Relaxed structures from a DFT study of these cases:
- dicarbonyl(methylcyclopentadienyl)(nitrosyl)molybdenum adsorbed on amorphous MoO3 with 4.1 OH per nm² (a model of molybdenum's native oxide)
- the reaction Mo(MeCp)(CO)2(NO) → Mo(MeCp)(CO)(NO)* + CO (Mo(MeCp)(CO)2(NO) = dicarbonyl(methylcyclopentadienyl)(nitrosyl)molybdenum) on amorphous MoO3 with 4.1 OH per nm² (a model of molybdenum's native oxide)
- the reaction O-H* + Mo(MeCp)(CO)2(NO) → O-Mo(CO)2(NO)* + MeCpH (Mo(MeCp)(CO)2(NO) = dicarbonyl(methylcyclopentadienyl)(nitrosyl)molybdenum) on amorphous MoO3 with 4.1 OH per nm² (a model of molybdenum's native oxide)
- the reaction Mo(MeCp)(CO)2(NO) → Mo(CO)2(NO)* + MeCp* (Mo(MeCp)(CO)2(NO) = dicarbonyl(methylcyclopentadienyl)(nitrosyl)molybdenum) on amorphous MoO3 with 4.1 OH per nm² (a model of molybdenum's native oxide)

They can include metastable forms and reference structures, such as a clean host or a free molecule. Learned potentials proposed many of the starting structures, and made any amorphous part.

A slab (C7H13Mo25NO77), relaxed in r2SCAN+rVV10 with the first 43 atoms held:
123
Lattice="13 0 0 -6.5 11.2583 0 0 0 35" pbc="T T F"
O -2.151 4.494 6
O -0.95 9.185 7.228
O 8.567 1.091 7.396
Mo -2.117 4.834 7.626
O -1.539 6.527 7.747
O 6.435 5.624 7.984
O 9.152 5.327 8.115
O -0.499 4.087 8.322
O 10.257 3.019 8.429
O 5.813 8.746 8.506
O 2.169 2.164 8.592
O 3.189 4.625 8.637
Mo -1.074 8.255 8.609
O 0.763 7.199 8.722
Mo 8.963 1.84 8.828
O 2.924 8.847 8.979
O 7.749 3.328 9.081
Mo 7.602 5.463 9.164
O -2.623 8.65 9.317
O 4.824 2.537 9.488
Mo 2.947 3.269 9.6
O 0.022 9.267 9.84
O 9.829 0.616 9.915
O -0.38 1.605 9.936
O 7.693 7.056 9.885
Mo 1.635 8.255 9.87
Mo -0.291 3.282 9.985
O -5.095 9.765 10.029
O 7.378 1.193 10.089
Mo 6.277 8.704 10.109
O -2.503 11.09 10.23
Mo 6.331 2.698 10.397
O 1.331 3.843 10.587
O 6.424 4.612 10.554
O -1.199 6.78 10.633
O 5.244 7.024 10.683
O 5.21 9.742 10.908
Mo -3.538 9.984 10.949
O 9.081 5.018 10.977
O -1.529 3.874 11.064
O 2.178 7.141 11.236
O 3.85 4.557 11.278
O 2.118 9.838 11.312
O 3.066 2.055 11.45
Mo 9.032 0.236 11.628
O 9.129 2.434 11.722
Mo 4.883 5.775 11.896
O -2.673 8.614 11.966
O 5.984 2.433 12.055
Mo 9.674 4.048 12.28
Mo -1.503 7.237 12.261
O -4.08 10.903 12.35
O 7.248 8.267 12.357
O 10.322 0.122 12.755
O 7.578 0.522 12.809
O 0.18 7.661 12.828
O -2.171 5.764 12.924
O 0.873 2.081 12.966
Mo 2.804 1.709 13.138
O 1.316 5.086 13.123
O 6.124 5.201 13.062
O 3.802 6.604 13.117
Mo 1.837 6.662 13.121
O 11.166 3.146 13.485
O 4.564 0.772 13.636
O 8.612 4.394 13.62
O 3.321 3.127 13.875
Mo 6.325 1.186 14.002
Mo 7.006 8.462 14.06
Mo -0.446 2.333 14.208
O 5.524 9.413 14.31
O -1.927 8.059 14.406
O 2.809 9.516 14.428
O 6.591 2.815 14.653
O 12.014 0.752 14.826
O -4.617 9.247 14.808
O 2.086 0.808 14.892
Mo 6.684 4.823 14.911
O 7.026 6.848 14.901
O 1.816 7.132 14.925
H -2.227 10.79 14.903
Mo 3.984 10.626 14.974
H 2.078 8.056 15.109
O 9.389 0.834 15.228
O 6.568 0.159 15.312
O 0.139 3.282 15.497
H 9.731 1.715 15.583
H -0.86 4.831 15.745
O 5.264 4.887 15.761
O -2.478 10.411 15.776
O -1.623 5.428 15.878
H 8.478 6.937 15.962
Mo -2.452 8.409 16.006
O 10.239 2.984 16.288
O 8.04 4.684 16.26
O -3.636 6.91 16.386
Mo -4.358 11.105 16.407
O 4.313 10.198 16.643
Mo 9.859 4.635 16.672
O -6.048 10.693 16.872
O -1.138 8.163 17.001
O -3.799 9.342 17.381
O 2.595 0.944 17.596
H 9.55 0.908 17.713
H -4.512 8.758 17.658
H -1.167 2.284 17.843
O 10.004 4.735 18.352
Mo 5.58 10.443 18.364
C 10.285 0.83 18.5
C 11.5 1.551 18.563
N 5.308 8.684 18.691
O 5.064 7.599 19.05
H 1.147 1.997 19.473
C -5.803 10.155 19.539
C 3.738 11.176 19.586
C 12.187 1.17 19.739
H 2.939 10.482 19.799
O -4.929 9.91 20.23
C 0.423 1.809 20.267
C 11.411 0.121 20.36
H 0.154 2.774 20.704
H 0.895 1.21 21.044
H 5.145 10.902 21.3

A slab (C7H13Mo25NO77), relaxed in r2SCAN+rVV10 with the first 43 atoms held:
123
Lattice="13 0 0 -6.5 11.2583 0 0 0 35" pbc="T T F"
O -2.15 4.494 6
O -0.95 9.185 7.229
O 8.567 1.091 7.396
Mo -2.117 4.834 7.626
O -1.539 6.527 7.747
O 6.435 5.624 7.984
O 9.152 5.327 8.115
O -0.499 4.086 8.322
O 10.257 3.019 8.43
O 5.812 8.746 8.506
O 2.169 2.164 8.592
O 3.189 4.625 8.637
Mo -1.074 8.255 8.609
O 0.763 7.199 8.722
Mo 8.962 1.84 8.828
O 2.924 8.847 8.979
O 7.749 3.328 9.081
Mo 7.602 5.463 9.164
O -2.623 8.65 9.317
O 4.824 2.537 9.488
Mo 2.947 3.269 9.6
O 0.022 9.267 9.84
O 9.829 0.616 9.915
O -0.38 1.605 9.937
O 7.693 7.056 9.885
Mo 1.635 8.255 9.87
Mo -0.29 3.282 9.985
O -5.095 9.765 10.029
O 7.378 1.193 10.089
Mo 6.277 8.704 10.109
O -2.503 11.09 10.23
Mo 6.331 2.698 10.397
O 1.331 3.843 10.587
O 6.424 4.612 10.554
O -1.199 6.78 10.633
O 5.244 7.024 10.683
O 5.21 9.742 10.908
Mo -3.538 9.984 10.949
O 9.081 5.018 10.977
O -1.529 3.874 11.064
O 2.178 7.141 11.236
O 3.85 4.557 11.278
O 2.118 9.838 11.312
O 3.072 2.056 11.453
Mo 9.025 0.235 11.618
O 9.128 2.433 11.721
Mo 4.85 5.795 11.915
O -2.669 8.628 11.967
O 5.972 2.412 12.052
Mo 9.674 4.051 12.279
Mo -1.51 7.232 12.258
O 7.29 8.257 12.355
O -4.084 10.905 12.356
O 10.32 0.128 12.752
O 7.571 0.516 12.806
O -2.183 5.758 12.929
O 0.128 7.657 12.894
O 0.875 2.029 12.988
O 6.122 5.186 13.045
Mo 2.791 1.692 13.123
O 1.243 5.03 13.105
Mo 1.79 6.604 13.147
O 3.794 6.577 13.151
O 11.172 3.138 13.477
O 8.61 4.384 13.622
O 4.537 0.753 13.657
O 3.304 3.096 13.89
Mo 6.306 1.173 13.992
Mo 7.006 8.456 14.047
Mo -0.459 2.322 14.222
O 5.519 9.419 14.235
O 2.782 9.508 14.304
O -1.996 8.068 14.422
O 6.572 2.802 14.639
O 11.982 0.755 14.841
O -4.634 9.241 14.834
O 2.056 0.792 14.949
Mo 6.664 4.816 14.887
O 7.004 6.845 14.889
Mo 3.95 10.573 14.875
O 1.779 7.082 14.985
H -2.254 10.802 14.968
O 9.353 0.771 15.207
O 6.55 0.151 15.308
H 1.017 7.579 15.311
H 9.712 1.656 15.526
O 0.116 3.263 15.521
H -0.88 4.821 15.723
O 5.254 4.876 15.753
O -2.518 10.412 15.833
O -1.642 5.417 15.868
H 8.459 6.911 15.971
Mo -2.489 8.401 16.027
O 10.209 2.961 16.216
O 8.023 4.671 16.25
O -3.66 6.892 16.407
Mo -4.422 11.066 16.424
Mo 9.838 4.603 16.641
O 4.271 10.091 16.565
O -6.127 10.62 16.842
O -1.143 8.15 16.988
O -3.847 9.303 17.414
H 9.362 0.739 17.573
H -4.553 8.689 17.64
O 2.48 0.872 17.662
H 11.571 2.218 17.783
O 9.995 4.655 18.326
Mo 5.415 10.403 18.251
C 10.077 0.684 18.382
C 11.257 1.46 18.484
N 5.214 8.666 18.708
O 4.98 7.633 19.199
C -5.911 10.238 19.447
H 0.874 1.969 19.467
C 3.531 11.024 19.461
H 2.76 10.291 19.641
C 11.932 1.083 19.67
O -5.033 10.046 20.139
C 0.121 1.78 20.233
C 4.682 11.256 20.259
H -0.207 2.75 20.615
H 0.574 1.228 21.054
H 4.921 10.765 21.192

A slab (C2H5Mo25NO78), relaxed in r2SCAN+rVV10 with the first 43 atoms held:
111
Lattice="13 0 0 -6.5 11.2583 0 0 0 35" pbc="T T F"
O -2.151 4.494 6
O -0.95 9.185 7.228
O 8.567 1.091 7.396
Mo -2.117 4.834 7.626
O -1.539 6.527 7.747
O 6.435 5.624 7.984
O 9.152 5.327 8.115
O -0.499 4.087 8.322
O 10.257 3.019 8.429
O 5.813 8.746 8.506
O 2.169 2.164 8.592
O 3.189 4.625 8.637
Mo -1.074 8.255 8.609
O 0.763 7.199 8.722
Mo 8.963 1.84 8.828
O 2.924 8.847 8.979
O 7.749 3.328 9.081
Mo 7.602 5.463 9.164
O -2.623 8.65 9.317
O 4.824 2.537 9.488
Mo 2.947 3.269 9.6
O 0.022 9.267 9.84
O 9.829 0.616 9.915
O -0.38 1.605 9.936
O 7.693 7.056 9.885
Mo 1.635 8.255 9.87
Mo -0.291 3.282 9.985
O -5.095 9.765 10.029
O 7.378 1.193 10.089
Mo 6.277 8.704 10.109
O -2.503 11.09 10.23
Mo 6.331 2.698 10.397
O 1.331 3.843 10.587
O 6.424 4.612 10.554
O -1.199 6.78 10.633
O 5.244 7.024 10.683
O 5.21 9.742 10.908
Mo -3.538 9.984 10.949
O 9.081 5.018 10.977
O -1.529 3.874 11.064
O 2.178 7.141 11.236
O 3.85 4.557 11.278
O 2.118 9.838 11.312
O 3.018 2.063 11.446
Mo 9.025 0.247 11.618
O 9.112 2.452 11.719
Mo 4.909 5.76 11.882
O -2.709 8.59 11.977
O 5.982 2.451 12.058
Mo 9.693 4.049 12.28
Mo -1.503 7.233 12.258
O 7.15 8.279 12.317
O -4.09 10.927 12.329
O 10.325 0.177 12.652
O 0.167 7.727 12.761
O 7.549 0.521 12.851
O -2.126 5.74 12.936
Mo 2.797 1.742 13.148
O 6.144 5.14 13.083
O 3.909 6.647 13.081
O 0.932 2.271 13.176
Mo 1.941 7.013 13.216
O 4.596 0.699 13.58
O 11.133 3.082 13.589
O 8.632 4.389 13.623
O 1.45 5.512 13.806
O 3.505 3.093 13.853
Mo 6.3 1.173 13.986
Mo 7.105 8.376 14.052
Mo -0.52 2.202 14.331
O -1.852 8.025 14.416
O 2.165 8.095 14.517
O 12.046 0.555 14.588
O 6.57 2.865 14.637
O 5.653 9.174 14.622
O -4.485 9.168 14.713
O 2.193 0.764 14.823
O 7.238 6.714 14.799
Mo 6.739 4.752 14.886
H -2.216 10.743 14.853
H 2.803 9.498 15.068
O 6.593 0.244 15.348
O 3.247 10.34 15.345
O 5.316 4.986 15.711
O -2.422 10.399 15.749
H 8.504 6.931 15.79
O -0.221 2.809 15.944
H -0.913 4.756 15.96
O -1.626 5.414 16.019
Mo -2.427 8.411 15.993
Mo 4.868 10.389 16.205
O 7.988 4.667 16.253
O -3.652 6.927 16.311
Mo -4.341 11.079 16.357
O -6.052 10.681 16.556
O 10.256 3.153 16.902
Mo 9.796 4.837 16.886
O -1.162 8.124 17.034
O 11.159 0.562 17.197
O 4.829 9.081 17.255
O -3.766 9.372 17.352
O 2.522 0.976 17.51
H -4.444 8.863 17.811
Mo -1.162 2.33 18.053
O 9.826 5.283 18.501
N -0.493 3.857 18.763
C 0.22 1.303 19.085
O -0.048 4.824 19.231
C 10.772 2.118 19.696
O 0.876 0.699 19.801
O 10.166 2.028 20.662

A slab (H6Mo24O75), relaxed in r2SCAN+rVV10 with the first 43 atoms held:
105
Lattice="13 0 0 -6.5 11.2583 0 0 0 35" pbc="T T F"
O -2.15 4.494 6
O -0.95 9.185 7.228
O 8.567 1.091 7.396
Mo -2.117 4.834 7.626
O -1.539 6.527 7.747
O 6.435 5.624 7.984
O 9.152 5.327 8.115
O -0.499 4.086 8.322
O 10.257 3.019 8.43
O 5.812 8.746 8.506
O 2.169 2.164 8.592
O 3.189 4.625 8.637
Mo -1.074 8.255 8.609
O 0.763 7.199 8.722
Mo 8.962 1.84 8.828
O 2.924 8.847 8.979
O 7.749 3.328 9.081
Mo 7.602 5.463 9.164
O -2.623 8.65 9.317
O 4.824 2.537 9.488
Mo 2.947 3.269 9.6
O 0.022 9.267 9.84
O 9.829 0.616 9.915
O -0.38 1.605 9.936
O 7.693 7.056 9.885
Mo 1.635 8.255 9.87
Mo -0.29 3.282 9.985
O -5.095 9.765 10.029
O 7.378 1.193 10.089
Mo 6.277 8.704 10.109
O -2.503 11.09 10.23
Mo 6.331 2.698 10.397
O 1.331 3.843 10.587
O 6.424 4.612 10.554
O -1.199 6.78 10.633
O 5.244 7.024 10.683
O 5.21 9.742 10.908
Mo -3.538 9.984 10.949
O 9.081 5.018 10.977
O -1.529 3.874 11.064
O 2.178 7.141 11.236
O 3.85 4.557 11.278
O 2.118 9.838 11.312
O 3.041 2.05 11.436
Mo 9.024 0.252 11.619
O 9.069 2.444 11.69
Mo 4.91 5.759 11.883
O -2.703 8.603 11.989
O 5.972 2.445 12.057
Mo 9.667 4.029 12.278
Mo -1.517 7.231 12.255
O -4.09 10.904 12.343
O 7.139 8.283 12.359
O 10.32 0.199 12.665
O 7.53 0.506 12.841
O 0.147 7.712 12.807
O -2.173 5.757 12.914
O 0.857 2.059 13.012
Mo 2.74 1.705 13.12
O 6.114 5.11 13.108
O 3.923 6.671 13.067
Mo 1.944 7.036 13.214
O 11.082 3.107 13.496
O 4.569 0.713 13.597
O 8.583 4.377 13.6
O 1.507 5.525 13.8
O 3.354 3.081 13.861
Mo 6.278 1.155 13.979
Mo 7.07 8.389 14.094
Mo -0.535 2.264 14.246
O -1.945 7.994 14.5
O 2.201 8.116 14.519
O 6.563 2.845 14.635
O 5.666 9.291 14.629
O 7.139 6.72 14.835
O -4.507 9.136 14.789
O 11.917 0.724 14.898
O 2.165 0.763 14.873
Mo 6.745 4.727 14.893
H -2.24 10.725 14.963
H 2.836 9.45 15.072
O 6.576 0.222 15.339
O 3.284 10.295 15.371
O 0.045 3.166 15.537
O -1.991 5.098 15.561
O 5.345 4.928 15.768
H 8.401 6.896 15.929
O -2.474 10.387 15.851
Mo -2.565 8.384 16.058
O 8.036 4.635 16.209
Mo 4.854 10.454 16.275
Mo -4.394 11.128 16.427
O -3.765 6.928 16.454
O -6.122 10.751 16.624
Mo 9.914 4.646 16.74
O 10.122 2.957 16.937
H 10.638 1.423 17.248
O -1.362 7.963 17.152
O 4.92 9.079 17.226
O -3.875 9.403 17.426
O 10.889 0.485 17.474
O 2.456 1.014 17.591
H -4.595 8.909 17.832
O -2.561 5.356 18.379
H -2.046 6.178 18.375

A slab (C2H5Mo25NO78), relaxed in r2SCAN+rVV10 with the first 43 atoms held:
111
Lattice="13 0 0 -6.5 11.2583 0 0 0 35" pbc="T T F"
O -2.151 4.494 6
O -0.95 9.185 7.228
O 8.567 1.091 7.396
Mo -2.117 4.834 7.626
O -1.539 6.527 7.747
O 6.435 5.624 7.984
O 9.152 5.327 8.115
O -0.499 4.087 8.322
O 10.257 3.019 8.429
O 5.813 8.746 8.506
O 2.169 2.164 8.592
O 3.189 4.625 8.637
Mo -1.074 8.255 8.609
O 0.763 7.199 8.722
Mo 8.963 1.84 8.828
O 2.924 8.847 8.979
O 7.749 3.328 9.081
Mo 7.602 5.463 9.164
O -2.623 8.65 9.317
O 4.824 2.537 9.488
Mo 2.947 3.269 9.6
O 0.022 9.267 9.84
O 9.829 0.616 9.915
O -0.38 1.605 9.936
O 7.693 7.056 9.885
Mo 1.635 8.255 9.87
Mo -0.291 3.282 9.985
O -5.095 9.765 10.029
O 7.378 1.193 10.089
Mo 6.277 8.704 10.109
O -2.503 11.09 10.23
Mo 6.331 2.698 10.397
O 1.331 3.843 10.587
O 6.424 4.612 10.554
O -1.199 6.78 10.633
O 5.244 7.024 10.683
O 5.21 9.742 10.908
Mo -3.538 9.984 10.949
O 9.081 5.018 10.977
O -1.529 3.874 11.064
O 2.178 7.141 11.236
O 3.85 4.557 11.278
O 2.118 9.838 11.312
O 3.025 2.063 11.439
Mo 9.011 0.249 11.614
O 9.096 2.46 11.728
Mo 4.916 5.754 11.88
O -2.695 8.593 11.975
O 5.981 2.452 12.057
Mo 9.701 4.046 12.277
Mo -1.484 7.251 12.256
O 7.156 8.274 12.298
O -4.086 10.924 12.328
O 10.315 0.188 12.64
O 7.54 0.515 12.85
O 0.167 7.76 12.751
O -2.077 5.738 12.972
Mo 2.803 1.758 13.147
O 6.142 5.123 13.083
O 3.911 6.638 13.087
O 0.935 2.274 13.151
Mo 1.96 7.007 13.213
O 4.592 0.721 13.593
O 11.135 3.096 13.598
O 8.672 4.419 13.64
O 3.498 3.122 13.838
O 1.42 5.514 13.775
Mo 6.303 1.175 13.996
Mo 7.08 8.384 14.034
Mo -0.513 2.178 14.31
O -1.887 8.036 14.417
O 12.039 0.527 14.505
O 2.141 8.083 14.523
O 6.603 2.863 14.635
O 5.611 9.164 14.573
H -1.742 5.428 14.736
O -4.521 9.183 14.71
O 2.187 0.792 14.817
O 7.194 6.724 14.791
Mo 6.735 4.757 14.893
H -2.236 10.774 14.867
H 2.762 9.528 15.045
O 3.202 10.375 15.299
O 6.586 0.236 15.352
O 5.317 4.964 15.727
O -1.691 5.388 15.715
H 8.422 6.988 15.815
O -2.453 10.425 15.76
O -0.188 2.676 15.945
Mo -2.484 8.438 15.99
Mo 4.832 10.406 16.157
O 8.004 4.689 16.262
O -3.722 6.986 16.31
Mo -4.379 11.11 16.357
O -6.087 10.698 16.512
Mo 9.848 4.834 16.729
O 10.246 3.136 16.857
O -1.241 8.102 17.044
O 11.143 0.577 17.145
O 4.797 9.096 17.208
O -3.807 9.414 17.36
O 2.449 1.009 17.518
H -4.487 8.906 17.815
Mo -1.1 2.338 17.959
O -2.922 5.359 18.302
C -0.289 4.094 18.543
O 0.223 5.05 18.899
N 0.103 1.511 19.024
C 10.769 2.366 19.587
O 0.771 0.95 19.793
O 10.139 2.398 20.541

A slab (C2H5Mo25NO78), relaxed in r2SCAN+rVV10 with the first 43 atoms held:
111
Lattice="13 0 0 -6.5 11.2583 0 0 0 35" pbc="T T F"
O -2.151 4.494 6
O -0.95 9.185 7.228
O 8.567 1.091 7.396
Mo -2.117 4.834 7.626
O -1.539 6.527 7.747
O 6.435 5.624 7.984
O 9.152 5.327 8.115
O -0.499 4.087 8.322
O 10.257 3.019 8.429
O 5.813 8.746 8.506
O 2.169 2.164 8.592
O 3.189 4.625 8.637
Mo -1.074 8.255 8.609
O 0.763 7.199 8.722
Mo 8.963 1.84 8.828
O 2.924 8.847 8.979
O 7.749 3.328 9.081
Mo 7.602 5.463 9.164
O -2.623 8.65 9.317
O 4.824 2.537 9.488
Mo 2.947 3.269 9.6
O 0.022 9.267 9.84
O 9.829 0.616 9.915
O -0.38 1.605 9.936
O 7.693 7.056 9.885
Mo 1.635 8.255 9.87
Mo -0.291 3.282 9.985
O -5.095 9.765 10.029
O 7.378 1.193 10.089
Mo 6.277 8.704 10.109
O -2.503 11.09 10.23
Mo 6.331 2.698 10.397
O 1.331 3.843 10.587
O 6.424 4.612 10.554
O -1.199 6.78 10.633
O 5.244 7.024 10.683
O 5.21 9.742 10.908
Mo -3.538 9.984 10.949
O 9.081 5.018 10.977
O -1.529 3.874 11.064
O 2.178 7.141 11.236
O 3.85 4.557 11.278
O 2.118 9.838 11.312
O 3.038 2.058 11.448
Mo 9.03 0.244 11.623
O 9.128 2.46 11.736
Mo 4.909 5.761 11.886
O -2.696 8.59 11.981
O 5.982 2.436 12.053
Mo 9.707 4.056 12.275
Mo -1.479 7.252 12.255
O -4.088 10.914 12.332
O 7.132 8.292 12.351
O 10.337 0.17 12.648
O 0.163 7.787 12.739
O 7.581 0.53 12.858
O -2.061 5.73 12.973
O 0.94 2.222 13.145
O 6.135 5.154 13.057
O 3.903 6.664 13.103
Mo 2.859 1.739 13.151
Mo 1.983 7.072 13.217
O 4.576 0.733 13.609
O 11.183 3.083 13.605
O 8.683 4.417 13.645
O 3.466 3.141 13.847
O 1.421 5.614 13.851
Mo 6.327 1.165 14.013
Mo 7.084 8.384 14.085
Mo -0.474 2.176 14.309
O -1.883 8.004 14.433
O 2.159 8.223 14.469
O 12.051 0.545 14.562
O 6.617 2.804 14.647
H -1.754 5.442 14.732
O -4.498 9.173 14.736
O 5.63 9.186 14.685
O 2.192 0.777 14.839
O 7.203 6.739 14.845
Mo 6.713 4.776 14.899
H -2.199 10.747 14.881
H 2.785 9.589 15.082
O 6.586 0.17 15.342
O 3.269 10.399 15.401
O -1.707 5.345 15.707
O 5.306 4.922 15.756
O -2.431 10.394 15.768
H 8.444 6.961 15.879
O -0.082 2.689 15.96
Mo -2.459 8.4 16.012
Mo 4.895 10.396 16.235
O 8.049 4.624 16.307
O -3.692 6.955 16.363
Mo -4.335 11.086 16.359
O -6.048 10.662 16.564
O 10.28 3.036 16.744
Mo 9.827 4.753 16.711
O -1.2 8.07 17.053
O 11.253 0.608 17.232
O 4.784 9.115 17.309
O -3.77 9.388 17.382
O 2.52 0.976 17.526
Mo -1.03 2.403 17.824
H -4.466 8.869 17.8
C -0.227 4.303 18.247
O -2.942 5.191 18.325
O 0.303 5.269 18.501
N 0.244 1.751 18.945
C 10.814 2.481 19.526
O 0.943 1.348 19.778
O 10.216 2.535 20.488
